When the (11-20) surface of SrCoRuO6 (space group P312) (ending in half a plane of O over half a plane of O and O, from the bulk band edges) is calculated with r2SCAN+U, the electron affinity χ is 5.40 eV. We ran r²SCAN on the (001) surface of Lu2Cu2O5 (space group Pna21) (ending in half a plane of O over Cu, from the bulk band edges) and found that its electron affinity χ is 4.51 eV. When a (001)-oriented surface of Sr2Al6O11 (space group Pnnm) (outermost layer AlO2 (out of AlO4), subsurface Sr4Al2O6, from the bulk band edges) is calculated with r²SCAN, the electron affinity χ is 1.01 eV. When a (10-10)-oriented surface of GaGeO3 (space group P-31m) (outermost layer GaO2, subsurface Ge2O2, from the bulk band edges) is calculated with HSE, the electron affinity χ is 3.58 eV. When a (110)-oriented surface of Y2MnO4(AsO4) (space group I-4m2) (outermost layer 2 O, subsurface YMn, from the bulk band edges) is calculated with HSE, the electron affinity χ is 4.81 eV. We ran HSE on a (001)-oriented surface of Hf7ZrO16 (space group I-4m2) (outermost layer 4 O, subsurface Hf3Zr, from the bulk band edges) and found that its electron affinity χ is 2.81 eV. We ran HSE on the (110) surface of NaInGe2O6 (space group C2/c) (ending in O over InO, from the bulk band edges) and found that its electron affinity χ is 4.09 eV. We ran r2SCAN+rVV10 on the (100) surface of SrCaZnSbAs (space group Cmc21) (ending in SrCaZnSbAs over SrCaZnSbAs, from the bulk band edges) and found that its electron affinity χ is 2.94 eV. We ran r²SCAN on a (110)-oriented surface of Ag2PdIrF8 (space group P-1) (outermost layer F, subsurface F, F and AgF, from the bulk band edges) and found that its electron affinity χ is 6.40 eV. We ran r²SCAN on the (10-10) surface of CuAuGa2O4 (space group P-6m2) (ending in CuO2 over 2 Ga, from the bulk band edges) and found that its electron affinity χ is 4.43 eV. When a (111)-oriented surface of galena (PbS) (space group Fm-3m) (outermost layer half a plane of Pb, subsurface S, from the bulk band edges) is calculated with HSE, the electron affinity χ is 3.13 eV. Experimentally, PbS (Fm-3m) has an electron affinity of 4.6 eV (300 K). We ran HSE on the (101) surface of MgZrNi2Bi2 (space group I-42d) (ending in half a plane of Ni over MgBi, from the bulk band edges) and found that its electron affinity χ is 3.62 eV.